Crystal  Case  Theory  Remark  Result
thermal ALD of Mo on Mo(110) from MoCp(CO)2(NO), then O2, then CH3OH  doses: 10 Pa for 2 s then 100 Pa for 10 s then 100 Pa for 10 s, with 5 s purges  a mean-field microkinetic model on rev-vdW-DF2 (worse than guessing on published processes)  this model missed its lab check; the model has no sink for the precursor's carbon, so any that stays limits growth; saturation is unsure, as dense layers rebuild the surface; rests on which adsorbates are assumed to crowd each other; the precursor may go on decomposing, so the real window may end far lower; the film may be impure  lower limit of the ALD temperature window (scanned from 50 to 400 °C) 325 °C
thermal ALD of RuAl on Al-terminated RuAl(100) from RuCl4, then Al(CH3)2Cl, then H2  doses: 10 Pa for 2 s then 100 Pa for 10 s then 100 Pa for 10 s, with 5 s purges  a mean-field microkinetic model on rev-vdW-DF2 (worse than guessing on published processes)  this model missed its lab check; growth from the precursor alone may be false; saturation is unsure, as dense layers rebuild the surface; rests on which adsorbates are assumed to crowd each other; the film may be impure; by-products leave only because the model's crowding weakens their binding  lower limit of the ALD temperature window (scanned from 50 to 400 °C) 300 °C; T_max of the ALD window (temperature scan from 50 to 400 °C) 300 °C